Simulation summary

crystal	symmetry	functional	result
PdPt3Si8	Pm-3m, no. 221	GGA-PBEsol	formation energy per atom -0.45 eV/atom
Cu3CS4	I-42m, no. 121	PET-MAD-S 1.6 (machine-learned potential)	volume 15.3 Å³/atom